crystal & case & functional & remark & result \\
\hline
gas-phase reaction Ru(CO)4(PH3) → Ru(CO)4 + PH3 & - & a collision-limit estimate on ωB97M-V//PBE0-D3(BJ) & not checked against measurements & maximum possible log10 k∞ at 200 °C, k∞ in s⁻¹ 4.3; maximum possible log10 k∞ at 300 °C, k∞ in s⁻¹ 6.6; maximum possible log10 k∞ at 400 °C, k∞ in s⁻¹ 8.2 \\
cleavage of adsorbed cyclo[CH(SiI)CHCHCHCH] into adsorbed cyclopentadienyl and adsorbed SiI on the Si-terminated TaSi₂(101̄2) surface & - & rev-vdW-DF2 & this method missed its lab check; only an estimate, as no saddle converged & barrier height from the adsorbed reactant to the transition state 0.63 eV \\
the aqueous cleavage of the Si-Si bond of SiH2(OH)-Si(SiH3)2GeH3 (a cluster model of SiGe) by F⁻ & 3 further explicit waters, etchant at 1 mol/L, associative path & ωB97M-V/C-PCM//B3LYP-D4 & this method missed its lab check & ΔG_RC relative to isolated reactants (T = 25 °C) 21.4 kJ/mol; activation free energy from the separated reactants to the first transition state (Si–F bond formation) at 25 °C 31.7 kJ/mol; free energy of intermediate 1 (adduct) at 25 °C with respect to the separated reactants 26.2 kJ/mol; free energy of intermediate 2, with the bond cleaved and a new group on the centre, relative to the isolated reactants at 25 °C 0.0 kJ/mol; Gibbs energy ΔG of transition state 3 (hydrogen transfer step) with respect to infinitely separated reactants at 25 °C 20.1 kJ/mol; Gibbs free energy of the product complex relative to the separated reactants at 25 °C -52.1 kJ/mol \\
fluorinated m-ZrO₂(1̄11) with 18.0 F/nm² & reaction Zr(acac)* + F* + Hacac(g) → Zr(acac)2* + HF(g) at a top Zr atom (originally bonded to already come out onto the surface, 6.4 Å from its site, and has 6 F), for a reconstructed variant of the surface, lateral cell area 1.33 nm² & RPBE//r2SCAN+rVV10 & not checked against measurements; crowded by its periodic images; includes a rearrangement of the surface; the surface has many rebuilt forms, and lower ones may exist; the surface is metastable, as it has a lower form & reaction energy of ligand uptake 0.15 eV \\
amorphous InGaZnO_x (In/Ga/Zn molar ratio 3/2/1) & In atom (with a share of the trapped electrons; neighbours O at 2.27, 2.28, 2.51 and 2.64 Å; nearest metal In at 2.96 Å; 1.62 Å from the defect) at an O vacancy (charge 0; the missing O was bonded to 2 In and 1 Zn; nearest metals In at 1.6 Å, In at 2.3 Å, Ga at 2.8 Å, Zn at 2.9 Å and Ga at 3.4 Å) & HSE06 on r2SCAN geometries & such values missed their lab check, which had only other elements; a learned potential made the glass & ¹¹⁵In quadrupolar coupling constant C_Q 246 MHz; asymmetry parameter η of the electric field gradient tensor 0.44 \\
bare Cu(111) & HfCl4 adsorbed on a full inhibitor layer of 2,2,6,6-tetramethyl-3,5-heptanedione (enol) (bound by Hthd → C11H19O2* + ½ H2; 1.3 per nm²), less one molecule per cell,, 1.48 nm² cell, gas at 10 Pa & transition-state theory on optB88-vdW//r2SCAN+rVV10 & not checked against measurements; with estimated vibrations & common logarithm of the fraction of sites occupied by the intact molecule at equilibrium at 250 °C, disregarding reactions -2.0 \\
amorphous InGaZnO_x (In/Ga/Zn molar ratio 5/1/6) & O atom (neighbours Zn at 1.90 Å (which has 4 O), Zn at 1.96 Å (4 O), Zn at 1.98 Å (5 O), Zn at 2.03 Å (4 O)), quenched sample no. 2, free of defects, convolved with a 1 eV broadening function, energies calibrated on the observed peak of ZnO & LAK with a full core hole on r2SCAN geometries & such values missed their lab check; a learned potential made the glass & O K-edge XANES onset energy at σ = 0.25 Mb 531.71 eV; centre of gravity of the oxygen K-edge X-ray absorption spectrum over 528–548 eV 538.83 eV; position of the 1st of 2 absorption peaks at the O K edge 534.4 eV; O K-edge NEXAFS peak energy (2nd peak out of 2) 546.6 eV \\
polar orthorhombic (Pca21) ZrO2 with Al on 6.25% of the cation sites, compensating vacancies on 1.56% of the O sites and uncompensated vacancies on 3.12% of the O sites & stress-free, one quasi-random Zr30Al2O61 cell, lowest unconstrained path found for polarization reversal in 32 formula units & r2SCAN+rVV10 & the saddle is unconfirmed & transition-state volume per cation 33.10 Å³; calculated band gap E_g (at the transition state) 1.72 eV \\